First-principles data

UAuSn (P63/mmc), (11-20) surface, 5.0 Å film; DFT-LDA; work function φ 4.3 eV